DFT results

Within r²SCAN+U, monoclinic LaTiSiO5 [C2/c] is found to have a theoretical band-gap energy of 2.11 eV.
2H-WTe2 [P63/mmc] was studied in r²SCAN+rVV10, where its m_h* (ab plane) equals 0.57 mₑ and its effective mass of holes in the c direction equals 1.2 mₑ.